Calculated properties

Crystal & Space group & Case & Theory & Electronic density of states near the Fermi level (within about 0.4 eV) [states/eV per atom] \\
\hline
FeAl6 & Cmcm & - & DFT (PBEsol) & 0.339 \\
Au$_{2}$Ag & I4$_{1}$/amd & neutral Va$_{\mathrm{Ag}}$ center, 24-atom supercell & r2SCAN+SOC & 0.305 \\